Calculated properties

At the optB88-vdW//rev-vdW-DF2 level, (CH3)2NNH2* → N(CH3)2* + NH2* on PF3-precovered Rh(111) (3.0 PF3/nm²) (supercell area of 1.01 nm²) (remark: the same calculation in rev-vdW-DF2 missed its lab check on clean surfaces' barriers; the layer rearranges into a higher form than its reference, and a lower one may exist) shows an intrinsic activation energy of the surface step, from the adsorbed reactant of 0.68 eV and an E$_{TS}$(covered) − E$_{TS}$(clean), both relative to the gas phase of -0.05 eV. According to rev-vdW-DF2, the reaction Cu(CH3C(O)CHC(CH2)O)(acac)* → Cu(acac)* + CH3C(O)CHC(CH2)O* on Al/Cu-terminated η2-CuAl(001) (axes b < c < a) (acac: acetylacetonate) (remark: this method missed its lab check) has an intrinsic activation energy of the surface step, from the adsorbed reactant of 1.26 eV. According to rev-vdW-DF2, the reaction Ni(iPr-dad)2* → Ni(iPr-dad)* + iPr-dad* on Ni/Si-terminated NiSi(111) precovered with 3.9 Cl per nm² (1.54 nm² cell, iPr-dad: 1,4-diisopropyl-1,4-diazabutadiene) (remark: this method missed its lab check on clean surfaces' barriers; includes a transfer of charge that depends on the cell, and is probably overstated; the search may have missed a lower arrangement of the layer) has an intrinsic activation energy of the surface step, from the adsorbed reactant of 1.82 eV. According to RPBE//rev-vdW-DF2, the reaction Ru(acac)2(CO)$_{2}$* → Ru(CH$_{3}$C(O)CHC(CH$_{2}$)O)(acac)(CO)$_{2}$* + H* on Ru(10$\bar{1}$5) precovered with 5.9 O per nm² (1.69 nm² cell, acac: acetylacetonate) (remark: the layer rearranges into a higher form than its reference, and a lower one may exist; the search may have missed a lower arrangement of the layer; the reactant is unbound in this method, so this means little) has an intrinsic activation energy of the surface step, from the adsorbed reactant of 1.36 eV. At the r2SCAN+rVV10//rev-vdW-DF2 level, the reaction MoO2(acac)2* → MoO2(acac)* + acac* on Mo(110) precovered with 9.1 O per nm² (1.75 nm² cell, acac: acetylacetonate) (remark: the same calculation in rev-vdW-DF2 missed its lab check on clean surfaces' barriers; the barrier may be too high, as the path starts above the reactants' lowest state; DFT didn't follow the whole path) shows an intrinsic activation energy of the surface step, from the adsorbed reactant of 1.22 eV, an E$_{TS}$ relative to the gas-phase reactant of -4.51 eV and an E$_{TS}$(covered) − E$_{TS}$(clean), both relative to the gas phase of 2.06 eV. According to optB88-vdW//rev-vdW-DF2, the surface reaction CH$_{3}$CH(CH$_{3}$)OH* → CH$_{3}$C(CH$_{3}$)OH* + H* on the (111) face of iridium at an initial methylcyclopentadienyl (MeCp) coverage of 1.9 nm⁻² (1.61 nm² surface supercell) (remark: the same calculation in rev-vdW-DF2 missed its lab check on clean surfaces' barriers) has an intrinsic activation energy of the surface step, from the adsorbed reactant of 0.79 eV. According to rev-vdW-DF2, CH$_{2}$C(O)CHCCH* → CH$_{2}$C(O)CHCC* + H* on Al/Ru-terminated RuAl(110) (remark: this method missed its lab check) has an intrinsic activation energy of the surface step, from the adsorbed reactant of 0.51 eV. At the r2SCAN+rVV10//rev-vdW-DF2 level, the reaction HfH(cyclo[CCHCHCHCH])CpCl* → HfHCpCl* + cyclo[CCHCHCHCH]* on Hf/N-terminated HfN(100) (remark: the same calculation in rev-vdW-DF2 missed its lab check) shows an intrinsic activation energy of the surface step, from the adsorbed reactant of 1.53 eV. At the rev-vdW-DF2 level, the reaction Co(acac)2* → Co(acac)* + acac* on Co/Si-terminated CoSi(100) precovered with 1.9 acac per nm² (1.56 nm² cell, acac: acetylacetonate) (remark: this method missed its lab check on clean surfaces' barriers; a lower path may have been missed; only an estimate, as no saddle converged) shows an intrinsic activation energy of the surface step, from the adsorbed reactant of 2.65 eV and an E$_{TS}$ relative to the gas-phase reactant of 1.65 eV. At the RPBE//rev-vdW-DF2 level, the reaction Co(Me-amd)2* → Co(Me-amd)* + Me-amd* on Si-terminated CoSi2(111) precovered with 8.1 H per nm² (1.49 nm² cell, Me-amd: N,N'-dimethylacetamidinate) (remark: it may split as it lands; the layer has a lower arrangement that the search missed; the saddle has no imaginary mode on a rigid slab) shows an intrinsic activation energy of the surface step, from the adsorbed reactant of 0.57 eV. At the rev-vdW-DF2 level, the reaction cyclo[C(CH3)(SiH3)CHCHCHCH]* → (MeCp)* + SiH3* on Si-terminated HfSi(210) (axes b < c < a) (remark: this method missed its lab check) shows an intrinsic activation energy of the surface step, from the adsorbed reactant of 0.39 eV and an E$_{TS}$ relative to the gas-phase reactant of -1.60 eV. According to rev-vdW-DF2, the reaction AlCl2F* → AlClF* + Cl* on Al-terminated NiAl(100) (remark: this method missed its lab check) has an intrinsic activation energy of the surface step, from the adsorbed reactant of 0.24 eV and an E$_{TS}$ relative to the gas-phase reactant of -2.50 eV. At the r2SCAN+rVV10//rev-vdW-DF2 level, the reaction Cu(P(CH3)3)(acac)* → Cu(CH3C(O)CHC(CH2)O)(P(CH3)3)* + H* on Al-terminated θ-CuAl2(001) precovered with 21.9 Cu per nm² (1.83 nm² cell, acac: acetylacetonate) (remark: the same calculation in rev-vdW-DF2 missed its lab check on clean surfaces' barriers; the surface itself rearranges; a bond is so stretched that an adsorbate may be little more than its pieces; the layer rearranges into a lower form than its reference; an adsorbed state may be short-lived; it may split as it lands; counts from the reactant's rearranged layer; the top may be too high, as its layer is in a higher form than the reactant's; the layer is metastable) shows an intrinsic activation energy of the surface step, from the adsorbed reactant of 1.07 eV. At the rev-vdW-DF2 level, Al(CH$_{3}$)$_{2}$* → Al(CH$_{3}$)* + CH$_{3}$* on D0₂₃ ZrAl$_{3}$(110) (Al-terminated) (remark: this method missed its lab check) shows an intrinsic activation energy of the surface step, from the adsorbed reactant of 0.01 eV. At the rev-vdW-DF2 level, the reaction HI* → H* + I* on Ru/Si-terminated CsCl-type RuSi(110) precovered with 5.1 I per nm² (0.97 nm² surface supercell) (remark: this method missed its lab check on clean surfaces' barriers) shows an intrinsic activation energy of the surface step, from the adsorbed reactant of 0.21 eV.